DFT results

| Compound | Case | Functional | Remark | Lower limit of log10 of the uptake rate on TiN(100) over that on SiO2 (150 °C) | Lower limit of log10 of the uptake rate on TiN(100) over that on SiO2 (250 °C) | Lower limit of log10 of the uptake rate on TiN(100) over that on SiO2 (350 °C) | Upper limit of log10 of the uptake rate on TiN(100) over that on SiO2 (150 °C) | Upper limit of log10 of the uptake rate on TiN(100) over that on SiO2 (250 °C) | Upper limit of log10 of the uptake rate on TiN(100) over that on SiO2 (350 °C) |
|---|---|---|---|---|---|---|---|---|---|
| bare TiN(100) versus amorphous SiO2 with 4.1 OH per nm² | initial uptake of (benzene)(1,3-cyclohexadiene)ruthenium after the inhibitor acetylacetone (enol) (100 Pa; a layer with a one-molecule gap in each cell wherever it stays), precursor at 10 Pa | transition-state theory on rev-vdW-DF2//r2SCAN+rVV10 (no better than guessing on published processes) | this method missed its lab check on sticking probabilities; first steps on ideal surfaces, not a film's selectivity; one patch of a glass that a learned potential made; the limits are for a further step that takes 1 s or no time; the slab has a lower form; this approach missed its lab check on selectivity; uptake on SiO2 may be too low; uptake on TiN(100) is rough | -22.1 | -20.0 | -18.6 | -13.9 | -8.5 | -4.8 |